Ir(CH$_{2}$CHCH$_{2}$)$_{3}$ + O$_{3}$ + H$_{2}$ thermal ALD of Ir on an Ir(211) substrate, reactants dosed in the order listed, doses: 10 Pa for 2 s then 100 Pa for 10 s then 100 Pa for 10 s, with 5 s purges; a mean-field microkinetic model on r2SCAN+rVV10//rev-vdW-DF2 (worse than guessing on published processes) (remark: this model missed its lab check; every site acts as a step edge in the model; the precursor already loosens a ligand as it lands; the model has no sink for the precursor's carbon, so any that stays limits growth; unlimited, CVD-like growth from an endless supply of gas, with solid C favoured; may be a numerical spike); net growth per cycle of iridium at a deposition temperature of 300 °C 520 atoms/nm²
thermal ALD growth of IrSi on the Si-terminated IrSi(011) surface (indexed with b < a < c) from sequential pulses of Ir(acac)(CO)$_{2}$ and then SiH$_{3}$N(CH$_{3}$)$_{2}$, doses: 10 Pa for 2 s then 100 Pa for 10 s, with 5 s purges, acac: acetylacetonate; a mean-field microkinetic model on rev-vdW-DF2 (worse than guessing on published processes) (remark: this model missed its lab check; growth from the precursor alone may be false; the precursor already loosens a ligand as it lands; the model has no sink for the precursor's carbon, so any that stays limits growth; saturation is unsure, as dense layers rebuild the surface; no growth of IrSi, with solid SiO2 favoured; that may be false, as this functional puts deposition too far uphill); net growth per cycle of iridium at a deposition temperature of 100 °C 0.00 atoms/nm²; net growth per cycle of silicon at a deposition temperature of 100 °C 0.00 atoms/nm²